{"formula": "CrFePt2Ni4", "sg": "Pmmm", "xc": "PET-OMat-S (machine-learned potential)", "bulk modulus [GPa]": 160}
{"formula": "Sb", "sg": "Im-3m", "xc": "DFT-PBEsol", "remark": "doubtful", "mean Fermi velocity [10⁵ m/s]": 14.52, "energy relative to the Pm-3m structure [meV/atom]": 132.2}
{"formula": "SnMo3Se2Te6", "sg": "Imm2", "xc": "DFT (LDA)", "density of states within about 0.4 eV of the Fermi level [states/eV per atom]": 0.339}
{"formula": "Cu7Zn", "sg": "P2/m", "xc": "DFT-PBEsol", "volume [Å³ per atom]": 12}
{"formula": "InGaN2", "sg": "P3m1", "case": "-2% biaxial strain in the (0001) plane", "xc": "DFT-PBEsol", "strain normal to the (0001) plane [%]": 1.185}
{"formula": "Sr4MgTi3O10", "sg": "I4/mmm", "xc": "DFT-PBEsol", "density of states within about 0.4 eV of the Fermi level [states/eV per atom]": 0.270, "spin polarisation near the Fermi level [%]": 14.66, "largest spin moment on one atom [μB]": 0.447, "energy relative to the Cm structure [meV/atom]": 97.56}
{"formula": "Pt3Fe", "sg": "P4/mmm", "case": "+2.4% biaxial strain in the (001) plane", "xc": "MACE-MPA-0 (machine-learned potential)", "energy relative to the unstrained cell [meV/atom]": 14.95, "mean in-plane stress, positive in tension [GPa]": 6.224}
{"formula": "Ti5Nb3", "sg": "Pm", "xc": "DFT (LDA)", "formation energy [eV per atom]": 0.1}
{"formula": "Pb4SSeTe2", "sg": "P2/m", "xc": "DFT-PBE", "lattice constant a [Å]": 7.761, "lattice constant b [Å]": 4.481, "lattice constant c [Å]": 7.765, "density [g/cm³]": 7.793, "mean distance to the nearest neighbour [Å]": 3.115, "β of the conventional cell [°]": 109.5}
{"formula": "TiSSe", "sg": "P-3m1", "case": "ε_[1-100] = +2%, uniaxial", "xc": "revTPSS", "density of states within about 0.2 eV of the Fermi level [states/eV per atom]": 0.255}
{"formula": "molybdenum mononitride", "sg": "P6_3/mmc", "case": "under biaxial strain of -1.6% in the (0001) plane", "xc": "DFT-PBEsol", "remark": "without LO-TO splitting", "highest zone-center phonon frequency [cm⁻¹]": 636}
{"formula": "HfSTe", "case": "free-standing 2D crystal, biaxial in-plane strain ε = -0.5%", "xc": "MACE-MPA-0 (machine-learned potential)", "energy relative to the unstrained cell [meV/atom]": 0.410, "mean in-plane stress, positive in tension [N/m]": -0.313}
{"formula": "LaYAl2O6", "sg": "Imm2", "case": "under +1.8% shear between [001] and [100]", "xc": "DFT-PBEsol", "mean distance to the nearest neighbour [Å]": 1.981, "shortest distance from La to its first shell of neighbours [Å]": 2.343, "longest distance from La to its first shell of neighbours [Å]": 2.979}
{"formula": "VNbMo2O10", "sg": "P4mm", "xc": "LAK", "calculated band gap [eV]": 0.0}
{"formula": "BaTi2SnO6", "sg": "P4/mmm", "case": "on the lattice of PbTi2SnO6", "xc": "hybrid DFT (HSE06)", "calculated band gap [eV]": 2.4}
{"formula": "Cd2TiSnO6", "sg": "R3", "case": "under biaxial strain of -1% in the (0001) plane", "xc": "DFT-PBEsol", "volume [Å³ per atom]": 12}